We ran r²SCAN on a neutral vacant C site (Va(C)) (site 1 of 2) in Hf4C3S (P63/mmc, #194) (48 atoms per supercell) and found that its average DOS within approximately ±0.4 eV of the Fermi level is 0.271 states/eV per atom.
We ran MS0 on a Cr atom occupying a Co lattice site (Cr(Co)) in cubic Laves phase Co2Ti (dopant: Cr, 6.25%) and found that its average DOS within approximately ±0.4 eV of the Fermi level is 1.213 states/eV per atom.
When a neutral Ir vacancy in CuIrCl6 (C2/m) (32-atom cell) is calculated with GGA-PBEsol, the average DOS within approximately ±0.4 eV of the Fermi level is 1.004 states/eV per atom, the net μ_spin per cell is 0.001 μ_B and the maximum local spin moment is 0.017 μ_B.
We ran HSE on a neutral vacant Si site (Va(Si)) in Ga3NiY3Si2 (P31m, #157) (27 atoms per supercell) and found that its average DOS within approximately ±0.4 eV of the Fermi level is 0.335 states/eV per atom.
When La2Rh3Ge (P63/mmc) is calculated with r2SCAN+D3(BJ)-ATM, the average DOS within approximately ±0.4 eV of the Fermi level is 0.634 states/eV per atom.
We ran GGA-PBEsol on Ti2GaGe3 (Amm2) and found that its average DOS within approximately ±0.4 eV of the Fermi level is 0.347 states/eV per atom.
We ran GGA-PBEsol on a Ge atom occupying a Sb lattice site (Ge(Sb)) in SnAuSb (P213, #198) (site fraction 1/8) and found that its average DOS within approximately ±0.4 eV of the Fermi level is 0.412 states/eV per atom.
We ran HSE on neutral W on the Si site (W(Si)) (next to 1 Nb, 5 Si, 3 Ta and 1 W) in WNbTaSi6 (Fmm2, #42) (27 atoms per supercell) and found that its average DOS within approximately ±0.4 eV of the Fermi level is 0.254 states/eV per atom.
We ran r²SCAN on RbTi5Se8 (C2/m) and found that its average DOS within approximately ±0.4 eV of the Fermi level is 0.658 states/eV per atom.
When a Li atom occupying a Sn lattice site (Li(Sn)) in Nb2TiSnS8 (C2, #5) (site fraction 1/4) is calculated with GFN1-xTB (tight binding), the average DOS within approximately ±0.4 eV of the Fermi level is 0.806 states/eV per atom.
We ran r²SCAN on Hf substituting for Y in YIrSi (Pnma) (6.25% Hf) and found that its average DOS within approximately ±0.4 eV of the Fermi level is 0.368 states/eV per atom.
When Ir2Ru3Sc6 (Immm, #71) is calculated with r²SCAN, the average DOS within approximately ±0.4 eV of the Fermi level is 0.546 states/eV per atom, the VRH shear modulus G is 48.63 GPa, the aggregate Young's modulus Y (VRH) is 130.1 GPa, the alloy formation enthalpy from the Immm parent compounds Sc6Ir5 and Sc6Ru5 is 6.118 meV atom⁻¹, the Poisson's ratio from the Hill-averaged bulk and shear moduli is 0.338 and the isotropic aggregate V_P is 4.934 km s⁻¹.